Computed values

With RPBE, we obtain for a (110) slab of L21 VCo$_{2}$Si (film 4.0 angstroms in thickness) (remark: doubtful: it includes the strain energy of another functional's geometry) a surface formation energy of 1.9 J m-2.

Calculations on the (100) surface of Ga3PBi2 [Imm2] (8.5 Å film) with PET-OMAD-S (machine-learned potential) yield a surface formation energy of 0.4 J m-2.

With LDA, we obtain for the (110) surface of CuTe [Fm-3m] (3.8 Å film) (remark: doubtful: it includes the strain energy of another functional's geometry) a surface formation energy of 0.8 J m-2.

Calculations on a (11-20) slab of Al1 Li1 S2 [#156] (film 11.3 angstroms in thickness) with PBE (remark: doubtful: it includes the strain energy of another functional's geometry) yield a surface formation energy of 0.3 J m-2.

Calculations on a (101) slab of ThCr2Si2-type SrCo$_{2}$P$_{2}$ [#139] (film 7.1 angstroms in thickness) with MACE-MPA-0 (machine-learned potential) yield a surface formation energy of 1.2 J m-2.

With PBE, we obtain for the (001) surface of Ag2CuAl2 [Immm] (13.6 Å film) a surface formation energy of 1.2 J m-2.

Calculations on a (100) slab of Co1 Si2 Ti1 Zr1 [#119] (film 7.5 angstroms in thickness) with PET-OMat-S (machine-learned potential) yield a surface formation energy of 1.9 J m-2.

With r²SCAN, we obtain for a (11-20) slab of Ge3 S1 Se1 Te1 [#156] (film 4.0 angstroms in thickness) (remark: doubtful: it includes the strain energy of another functional's geometry) a surface formation energy of 0.1 J m-2.

Calculations on a (100) slab of Mo1 O1 S1 [#65] (film 13.8 angstroms in thickness) with PBE yield a surface formation energy of 0.4 J m-2.

With PET-OMat-S (machine-learned potential), we obtain for a (100) slab of Al9 Nb1 Ta2 [#12] (film 13.6 angstroms in thickness) a surface formation energy of 1.6 J m-2.

Calculations on a (110) slab of Hf1 S4 Sn1 [#74] (film 5.1 angstroms in thickness) with PET-OMAD-S (machine-learned potential) yield a surface formation energy of 0.4 J m-2.

With PBE, we obtain for a (10-11) slab of Al1 Ni1 [#191] (film 10.5 angstroms in thickness) (remark: doubtful: it includes the strain energy of another functional's geometry) a surface formation energy of 2.4 J m-2.